| crystal | case | functional | remark | infrared intensity (per cell, field normal to the surface) [km/mol] |
|---|---|---|---|---|
| α-cristobalite SiO2(101) with a single-silanol density of 4.9 nm⁻² | band of the Si-O stretch of OH bonded to Si (mixed with the motion of the slab's own bonds; bend of OH bonded to Si; the higher in wavenumber of 2 such; 6 modes per cell) at the reacting site after the step Zr-O-H* + HfCl4 → Zr-O-HfCl3* + HCl (earlier: ZrCl4 binds at O-H and loses Cl as HCl, then H2O replaces the grafted group's Cl with OH, releasing HCl (three times)), cell covering 1.6 square nanometres | PBEsol | not checked against measurements; the product may have lower forms | 67 |